vacant O site in low-density amorphous InGaZnO₄ (mass density 4.75 g/cm³), 168-atom supercell, sample 7 by HISS (remark: a learned potential made the glass; not checked against measurements) → transition level below conduction band (+2/0, between each charge's most stable site) 0.53 eV